Simulation summary

When Ru thermal ALD on Ru(10-11) with Ru(Me-amd)2(CO)2 as the precursor and H2O as the co-reactant (doses: 10 Pa for 2 s then 100 Pa for 10 s, with 5 s purges, Me-amd: N,N'-dimethylacetamidinate) is calculated with a mean-field microkinetic model on RPBE//rev-vdW-DF2 (worse than guessing on published processes) (remark: this model missed its lab check; the precursor already loosens a ligand as it lands; the model has no sink for the precursor's carbon, so any that stays limits growth; no growth of Ru; that may be false, as this functional puts deposition too far uphill), the net GPC (Ru, 200 °C) is 0.00 atoms/nm², the net GPC (Ru, 300 °C) is 0.00 atoms/nm² and the net GPC (Ru, 400 °C) is 0.028 atoms/nm².